DFT results

diffusion of the pair of substitutional Sn and a vacancy on Ni sites along the (011) twin boundary in MnP-type NiSi by r²SCAN (remark: not checked against measurements; the defect's lowest form includes an antisite, and might come apart) -> segregation energy from the same defect in bulk NiSi (negative if bound) -0.80 eV